zirconium nickel silicide ZrNiSi [Imm2]; optB88-vdW; density of electronic states g(E) within roughly 0.4 eV on either side of the Fermi level 0.591 states/eV per atom
SrLaIr [P3m1], neutral La-on-Ir antisite, 27-atom cell; HSE; density of electronic states g(E) within roughly 0.4 eV on either side of the Fermi level 0.574 states/eV per atom
ZrTi3Ru2 [P4/mmm], Mg substituting for Ti (13-fold site), 1 in 12; GGA-PBEsol; density of electronic states g(E) within roughly 0.4 eV on either side of the Fermi level 0.731 states/eV per atom
MgGa [P-1]; HSE; density of electronic states g(E) within roughly 0.4 eV on either side of the Fermi level 0.269 states/eV per atom